Simulation summary

Within optB88-vdW//r2SCAN+rVV10, the reaction O-H* + MoO2Cl2 → O-MoO2Cl* + HCl at a full inhibitor layer of (dimethylamino)trimethylsilane (bound by SiMe3(NMe2) + H* → SiC3H9* + C2H7N; 3.1 per nm²), less one molecule per cell, on hydroxylated monoclinic HfO2(-111), with 2.3 terminal OH and 2.3 bridging OH per nm² (1.31 nm² cell) (remark: not checked against measurements; the reference layer relaxed to a lower form) is found to have a reaction energy before product desorption, relative to the separated reactants of -1.03 eV and a reaction energy to the fully separated products, referenced to the separated reactants of -0.74 eV.

The reaction C5H13O2Si* + H2 → C5H14O2Si + H* at a full inhibitor layer of trimethoxy(propyl)silane (bound by Si(nPr)(OMe)3 + H* → SiC5H13O2* + CH4O; 1.8 per nm²) on TiN(111) covered by a complete O layer continuing the N sublattice, with H on one third of the O atoms (1.62 nm² cell) was studied in rev-vdW-DF2//r2SCAN+rVV10 (remark: r2SCAN+rVV10 missed its lab check on layers' densities and losses), where its reaction energy before product desorption, relative to the separated reactants equals 1.12 eV, its reaction energy to the fully separated products, referenced to the separated reactants equals 2.05 eV and its E_des of the gaseous product equals 0.93 eV.

Within ωB97M-V//r2SCAN+rVV10, the reaction O-[C3H9Si]* + Ni(dmap)2 → O-Ni(dmap)* + [C3H9Si]dmap (Ni(dmap)2 = bis(1-dimethylamino-2-propoxo)nickel) at a full inhibitor layer of (dimethylamino)trimethylsilane (bound by SiMe3(NMe2) + H* → SiC3H9* + C2H7N; 0.7 per nm²) on methylated amorphous SiO2 (a model of SiOCH), with 2.8 Si-CH3 and 1.4 OH per nm² (1.45 nm² cell) (remark: not checked against measurements; one patch of a glass that a learned potential made; the slab may have a lower form) is found to have a reaction energy before product desorption, relative to the separated reactants of -0.18 eV.

The reaction [C6H5FN]* + MoCl5 → Cl* + [C6H5FN]MoCl4* at a full inhibitor layer of FC6H4NH2 (bound by FC6H4NH2 → C6H5NF* + ½ H2; 2.7 per nm²) on clean W(110) (1.48 nm² cell) was studied in r2SCAN+rVV10 (remark: not checked against measurements), where its reaction energy before product desorption, relative to the separated reactants equals -2.02 eV.

Within optB88-vdW//r2SCAN+rVV10, the reaction HfCp(OMe)3 → Hf(C5H5)(OMe)2* + OMe* (HfCp(OMe)3 = (cyclopentadienyl)trimethoxohafnium) at a full inhibitor layer of acetic acid (bound by AcOH → C2H3O2* + ½ H2; 6.7 per nm²) on clean Cu(111) (1.48 nm² cell) (remark: not checked against measurements; the inhibitors move aside, over an unknown barrier) is found to have a reaction energy before product desorption, relative to the separated reactants of -0.02 eV.

The reaction Si(OH)(OtBu)3 → C12H27O4Si* + H* (by O-H scission; Si(OH)(OtBu)3 = tris(tert-butoxy)(hydroxy)silane) at a full inhibitor layer of (dimethylamino)trimethylsilane (bound by SiMe3(NMe2) → SiC5H14N* + ½ H2; 1.9 per nm²), less one molecule per cell, on clean Ru(0001) (1.57 nm² cell) was studied in optB88-vdW//r2SCAN+rVV10 (remark: not checked against measurements), where its reaction energy before product desorption, relative to the separated reactants equals -1.56 eV.